DFT results

HfO<sub>2</sub>(-111) (monoclinic, hydroxylated, 2.3 terminal OH nm⁻² + 2.3 bridging OH nm⁻²), C atom (in C5HF6O2; bonded to 3 F and C; one of 2 alike) of reacted hexafluoroacetylacetone (enol) (split into C5HF6O2 (on Hf) and H (on O)), coverage 0.76 per nm²; r2SCAN ΔSCF on r2SCAN+rVV10 geometries (remark: not checked against measurements; other products may be lower); C 1s core-level shift relative to C bonded to 3 F and C in gas-phase Hhfac, averaged over 2 such atoms -1.39 eV; initial-state part of the C 1s shift (relative to C bonded to 3 F and C in gaseous Hhfac, a mean over 2 such atoms) -0.31 eV; final-state (screening) part of the C 1s shift (relative to C bonded to 3 F and C in gaseous Hhfac, a mean over 2 such atoms) -1.08 eV